formula & symmetry & system & theory & remark & result \\
\hline
InSe & - & two-dimensional crystal, +1% biaxial strain in its plane & GGA-PBE & - & lowest Γ-point phonon frequency excluding acoustic modes (imaginary reported as negative) 37.84 cm⁻¹ \\
HfTiN2 & C2/m & - & SevenNet-l3i5 (machine-learned potential) & - & lowest Γ-point phonon frequency excluding acoustic modes (imaginary reported as negative) 121.8 cm⁻¹ \\
cubic CsO4Cl & F-43m & - & PET-MAD-S 1.6 (machine-learned potential) & - & lowest Γ-point phonon frequency excluding acoustic modes (imaginary reported as negative) 58.95 cm⁻¹ \\
ScAlO3 perovskite & Pnma & +2.4% biaxial strain in the (001) plane, other dimensions held & GGA-PBE & - & lowest Γ-point phonon frequency excluding acoustic modes (imaginary reported as negative) 136.0 cm⁻¹; ε∞ (isotropic average) 4.484; mean long-wavelength refractive index 2.118 \\
SnSiO₄ & No. 4 & - & MACE-MPA-0 (machine-learned potential) & - & lowest Γ-point phonon frequency excluding acoustic modes (imaginary reported as negative) 82.41 cm⁻¹ \\
GeSiO₄ & No. 65 & +1.12% shear strain between [001] and [100] & GGA-PBEsol & - & lowest Γ-point phonon frequency excluding acoustic modes (imaginary reported as negative) 179.1 cm⁻¹ \\
GaAlCO & No. 160 & at 5 GPa & GGA-PBE & - & lowest Γ-point phonon frequency excluding acoustic modes (imaginary reported as negative) 144.7 cm⁻¹ \\
AlB₃N₄ & No. 25 & at 1.5 GPa & PBE+D3(BJ) & - & lowest Γ-point phonon frequency excluding acoustic modes (imaginary reported as negative) -227.4 cm⁻¹ \\
Cs₂Rb₂Se₃S₃ & No. 8 & - & PET-MAD-S 1.6 (machine-learned potential) & - & lowest Γ-point phonon frequency excluding acoustic modes (imaginary reported as negative) 38.71 cm⁻¹ \\
Ga₂RuLi & No. 225 & - & GGA-PBE & - & lowest Γ-point phonon frequency excluding acoustic modes (imaginary reported as negative) 158.9 cm⁻¹ \\
GeSi₇ & No. 8 & at 0.5 GPa & GFN1-xTB (tight binding) & - & lowest Γ-point phonon frequency excluding acoustic modes (imaginary reported as negative) 80.84 cm⁻¹ \\
CsRbCl2 & P4/mmm & -1% biaxial strain in the (001) plane & GGA-PBE & - & lowest Γ-point phonon frequency excluding acoustic modes (imaginary reported as negative) 36.95 cm⁻¹; ε∞ (isotropic average) 2.698 \\
TaLi₂SbO₆ & No. 146 & - & SevenNet-0 (machine-learned potential) & - & lowest Γ-point phonon frequency excluding acoustic modes (imaginary reported as negative) 166.7 cm⁻¹ \\
D019 GaTi₃ & No. 194 & +1.5% biaxial strain in the (0001) plane & GGA-PBE & - & lowest Γ-point phonon frequency excluding acoustic modes (imaginary reported as negative) 127.3 cm⁻¹ \\
PtSn₃S₈ & No. 166 & - & GGA-PBE & - & lowest Γ-point phonon frequency excluding acoustic modes (imaginary reported as negative) 67.01 cm⁻¹ \\
rutile SnO₂ & - & -1.5% biaxial strain in the (001) plane & GGA-PBE & doubtful & lowest Γ-point phonon frequency excluding acoustic modes (imaginary reported as negative) 89.01 cm⁻¹ \\
PbCl2 & - & sheet & PET-OMAD-S (machine-learned potential) & - & lowest Γ-point phonon frequency excluding acoustic modes (imaginary reported as negative) 83.00 cm⁻¹ \\
VGaAg₂Te₄ & No. 82 & - & PET-OMat-S (machine-learned potential) & - & lowest Γ-point phonon frequency excluding acoustic modes (imaginary reported as negative) 31.37 cm⁻¹ \\
Sn₄LiNaO₆ & No. 164 & - & MACE-MPA-0 (machine-learned potential) & - & lowest Γ-point phonon frequency excluding acoustic modes (imaginary reported as negative) -60.10 cm⁻¹ \\
TaGaO₄ & No. 26 & - & MACE-MPA-0 (machine-learned potential) & - & lowest Γ-point phonon frequency excluding acoustic modes (imaginary reported as negative) 27.30 cm⁻¹ \\
AlGaLu₂O₆ & No. 146 & - & GGA-PBE & - & lowest Γ-point phonon frequency excluding acoustic modes (imaginary reported as negative) 121.5 cm⁻¹ \\
2H-WSe₂ & - & +2.4% biaxial strain in the (0001) plane & PET-OMat-S+D3(BJ) (machine-learned potential) & - & lowest Γ-point phonon frequency excluding acoustic modes (imaginary reported as negative) 21.18 cm⁻¹ \\
GaIn₂Sb₃ & No. 164 & - & MACE-MPA-0 (machine-learned potential) & - & lowest Γ-point phonon frequency excluding acoustic modes (imaginary reported as negative) 47.71 cm⁻¹ \\
NiSi & No. 59 & +2.4% uniaxial strain along [010] & LDA & - & lowest Γ-point phonon frequency excluding acoustic modes (imaginary reported as negative) 188.5 cm⁻¹ \\
GaYN₂ & No. 123 & - & SevenNet-0 (machine-learned potential) & - & lowest Γ-point phonon frequency excluding acoustic modes (imaginary reported as negative) -237.9 cm⁻¹ \\
OsFe3B4 & Pm & - & PET-OMat-S (machine-learned potential) & - & lowest Γ-point phonon frequency excluding acoustic modes (imaginary reported as negative) 134.4 cm⁻¹ \\
CuIr & No. 166 & - & SevenNet-l3i5 (machine-learned potential) & - & lowest Γ-point phonon frequency excluding acoustic modes (imaginary reported as negative) 79.88 cm⁻¹ \\
InAs & Pa-3 & - & revPBE & - & lowest Γ-point phonon frequency excluding acoustic modes (imaginary reported as negative) 40.82 cm⁻¹ \\
Lu2CuGa8 & P4/mmm & - & BLYP & - & lowest Γ-point phonon frequency excluding acoustic modes (imaginary reported as negative) 42.05 cm⁻¹ \\
ZrHfO₄ & No. 115 & +2.4% biaxial strain in the (001) plane, other dimensions held & GGA-PBEsol & - & lowest Γ-point phonon frequency excluding acoustic modes (imaginary reported as negative) -46.62 cm⁻¹; ε∞ (isotropic average) 5.382 \\
B₃N₂As & No. 8 & - & GFN1-xTB (tight binding) & - & lowest Γ-point phonon frequency excluding acoustic modes (imaginary reported as negative) 248.5 cm⁻¹ \\
TiPBr & P-6m2 & -1.5% biaxial strain in the (0001) plane & vdW-DF2 & - & lowest Γ-point phonon frequency excluding acoustic modes (imaginary reported as negative) 16.95 cm⁻¹ \\